Crystal & Space group & Theory & Static permittivity that screens a point charge \\
\hline
Al2BiP & I-42d & r2SCAN+rVV10 & 12.7 \\
Cu2KAsS3 & P-1, triclinic & r²SCAN & 11.1 \\
ferroelectric LiTaO3 & R3c & r²SCAN & 37.3 \\
PdSO3 & C2/m, monoclinic & r2SCAN+rVV10 & 7.4 \\
corundum-type Ta2Mg4O9 & - & r²SCAN & 11.8 \\
InGeTe3 & R-3, rhombohedral & r2SCAN+rVV10 & 17.0 \\
AsTeS2 & P1 & r²SCAN & 7.2 \\
Ca2Sb2S5 & P21/c & r2SCAN+rVV10 & 14.9 \\
powellite (MoCaO4) & - & r²SCAN & 10.8 \\